First-principles data

- fluorinated m-ZrO2(-111), F areal density 18.0 × 10¹⁴ cm⁻², reaction Zr* + 4 F* + SiCl4(g) → Zr vacancy + ZrF3Cl(g) + SiFCl3(g) at a top Zr atom (originally bonded to 6 F; already out on the surface, 6.4 Å from its lattice site), surface: rebuilt, cell area: 1.33 nm²: HSE06-D3(BJ)//r2SCAN+rVV10 (remark: r2SCAN+rVV10 missed its lab check on which materials etch; the surface has many rebuilt forms, and lower ones may exist; the surface is metastable, as it has a lower form) energy change of the overall reaction per etched atom 2.17 eV
- CaF2(111) surface, reaction Ca* + 2 F* + CH3OH(g) → Ca vacancy + CaF(OCH3)(g) + HF(g) at a top Ca atom (originally bonded to 7 F), 1.52 nm² supercell: ωB97M-V//r2SCAN+rVV10 (remark: r2SCAN+rVV10 missed its lab check on which materials etch) energy change of the overall reaction per etched atom 7.31 eV
- LaF3(0001) surface, reaction La* + 3 F* + 2 Hacnac(g) → La vacancy + LaF(acnac)2(g) + 2 HF(g) (acnac = 4-iminopent-2-en-2-olate) at a top La atom (originally bonded to 9 F), 1.33 nm² supercell: r2SCAN+rVV10 (remark: this method missed its lab check on which materials etch) energy change of the overall reaction per etched atom 6.50 eV
- GaF3(01-12) with a single extra GaF3 formula unit, reaction Ga* + 3 F* + 2 Si(CH3)3(OCH3)(g) → GaF(OCH3)2(g) + 2 SiF(CH3)3(g) at the added Ga atom (originally bonded to 6 F), 2.01 nm² supercell: RPBE//r2SCAN+rVV10 (remark: r2SCAN+rVV10 missed its lab check on which materials etch) energy change of the overall reaction per etched atom 0.29 eV
- CdF2(111) surface, reaction Cd* + 2 F* + 2 H(Me2amd)(g) → Cd vacancy + Cd(Me2amd)2(g) + 2 HF(g) (Me2amd = N,N'-dimethylacetamidinate) at a top Cd atom (originally bonded to 7 F), 1.50 nm² supercell: HSE06-D3(BJ)//r2SCAN+rVV10 (remark: r2SCAN+rVV10 missed its lab check on which materials etch) energy change of the overall reaction per etched atom 4.00 eV
- Cu2O bulk phase (space group Pn-3m), etch reaction 1/2 Cu2O(s) + HCl(g) + 2 pyridine(g) → CuCl(py)2(g) + 0.5 H2O(g) (py = pyridine): HSE06-D3(BJ)//r2SCAN+rVV10 (remark: only r2SCAN+rVV10 has a lab check's verdict) energy change of the overall reaction per etched atom -0.69 eV
- β-ZrF4(100) with one extra ZrF4 unit, reaction Zr* + 4 F* + 4 SiI4(g) → ZrI4(g) + 4 SiFI3(g) at the added Zr atom (originally bonded to 6 F), 1.54 nm² supercell: r2SCAN+rVV10 (remark: this method missed its lab check on which materials etch) energy change of the overall reaction per etched atom 0.89 eV
- fluorinated α-Al2O3 (0001) surface with an F coverage of 15.3 nm⁻², reaction Al* + 3 F* + 3 iPrOH(g) → Al vacancy + Al(OiPr)3(g) + 3 HF(g) at a top Al atom (originally bonded to 3 O and 3 F), 1.37 nm² supercell: rev-vdW-DF2//r2SCAN+rVV10 (remark: r2SCAN+rVV10 missed its lab check on which materials etch) energy change of the overall reaction per etched atom 5.43 eV